Simulation summary

Within r2SCAN+rVV10, the (101) facet of La3CuSi2 (space group Pnma) is found to have a γ_surf of 0.9 J m-2.

The (130) facet of CaTi2O5 (space group Pbam) was studied in DFT-r2SCAN, where its γ_surf equals 1.1 J m-2.

Within DFT-r2SCAN, the (132) facet of Zn5TeSe4 (space group I-4) is found to have a γ_surf of 0.4 J m-2.

The (310) facet of A15 Mo3Si (space group Pm-3n) was studied in DFT-PBEsol, where its γ_surf equals 3.1 J m-2.

Within DFT-r2SCAN, the (201) facet of AuBe (space group P213) is found to have a γ_surf of 1.3 J m-2.

The (001) facet of Mn2Pd3 (space group I4/mmm) was studied in RPBE, where its γ_surf equals 1.0 J m-2.

Within DFT-r2SCAN, the (110) facet of Zn3P2S8 (space group C2) (remark: perhaps lowered by a distortion) is found to have a γ_surf of 0.2 J m-2.

Within DFT-r2SCAN, the (010) facet of Ti3Ta2C4 (space group C2/m) is found to have a γ_surf of 2.0 J m-2.